Calculated properties

With r²SCAN+rVV10, we obtain for trigonal WMoSeSTe2 in #156 (superlattice with a 1 + 1 repeat) a reciprocal of the direction-averaged inverse hole effective mass of 0.981 m_e.
Calculations on tetragonal Ti2Pt2SiGe in #115 (superlattice with a 1 + 1 repeat) with DFT-LDA yield a reciprocal of the direction-averaged inverse hole effective mass of 0.704 m_e.